DFT results

LuWO4 [P2/c], (010) surface, 16.4 Å film | HSE03 | calculated Eg: 0.00 eV
CaYO4 [Cm], (010) surface, 3.7 Å film | SOGGA | calculated Eg: 0.00 eV
TaSnSe2(11-20) [P6_3/mmc, hexagonal], 6.8 Å film | DFT-HSE06 | calculated Eg: 0.00 eV
BaCoAuP(100) [P4/nmm, tetragonal], 3.8 Å film | PBEsol+DMFT | calculated Eg: 0.00 eV
InGaSb2 [I-42d, tetragonal] | HSE03 | calculated Eg: 0.32 eV [lab value: Ga0.5In0.5Sb (alloy, F-43m): band gap 0.34 eV]
VMo2CrN4(11-20) [P3m1, trigonal], 4.2 Å film | DFT-HSE06 | calculated Eg: 0.00 eV
SnGe3(100) [C2, monoclinic], 4.2 Å film, hydrogen-capped | HISS | calculated Eg: 2.65 eV
Hf2TiNi [P4/mmm, tetragonal] | MS1 | calculated Eg: 0.00 eV
CdZn3S3Te(010) [Cm, monoclinic], 7.9 Å film | DFT-HSE06 | calculated Eg: 2.91 eV
Y5Sn3(101) [I4/mcm, tetragonal], 5.4 Å film | DFT (LDA) | calculated Eg: 0.00 eV
L12 TiAl3 [Pm-3m], (111) surface, 4.6 Å film | DFT (LDA) | calculated Eg: 0.00 eV [lab value: bulk TiAl3 (phase not stated): band gap 0 eV (metallic, no gap)]
YbGdCu4 [I-4m2, tetragonal] | TM (remark: 4f levels left out) | calculated Eg: 0.00 eV